First-principles data

With PBEsol, we obtain for V4NiGaC2 [P-6m2] a formation energy of -0.48 eV/atom.
With PBEsol, we obtain for MnHgF2 (manganese mercury fluoride) [C2/m] a formation energy of -1.50 eV/atom.
With MACE-MPA-0 (machine-learned potential), we obtain for CoCuIn intermetallic [I4mm] a formation energy of 0.20 eV/atom.
Calculations on GdLa3O [P4/mmm] with MACE-MPA-0 (machine-learned potential) yield a formation energy of -1.20 eV/atom.
With r2SCAN, we obtain for Pd2CuSn4 intermetallic [C2/m] a formation energy of -0.23 eV/atom.
With PET-OMat-S (machine-learned potential), we obtain for ScInSeTe2 [R-3m] (remark: doubtful: it includes the strain energy of another functional's geometry) a formation energy of -0.80 eV/atom.
Calculations on Bi2Al3P3S3 [Pmm2] with N12 yield a formation energy of -0.27 eV/atom.
With HSE06, we obtain for TiV2Ga3 intermetallic [Cmmm] a formation energy of -0.41 eV/atom.
Calculations on Hf4N3 [R-3m] with RPA@r2SCAN yield a formation energy of -1.58 eV/atom.
With r2SCAN, we obtain for YLu5Ru4Ni2 intermetallic [I4/mmm] a formation energy of -0.48 eV/atom.
Calculations on Rb2CaSn2Se4 (rubidium calcium tin selenide) [C2/m] with PBEsol yield a formation energy of -1.05 eV/atom.
Calculations on VRu7 intermetallic [P-6m2] with HSE06 (remark: doubtful: it includes the strain energy of another functional's geometry) yield a formation energy of -0.09 eV/atom.
With SCAN, we obtain for SrCaRuH6 (strontium calcium ruthenium hydride) [F-43m] a formation energy of -0.72 eV/atom.
With PBEsol, we obtain for La2RuTiO6 (lanthanum ruthenium titanium oxide) [P4/mmm] a formation energy of -2.77 eV/atom.
Calculations on Ga2Al4As3Bi3 [P3m1] with PET-OMat-S (machine-learned potential) yield a formation energy of -0.08 eV/atom.
With WC, we obtain for LaRu2AsP [I4mm] (remark: doubtful: it includes the strain energy of another functional's geometry) a formation energy of -0.93 eV/atom.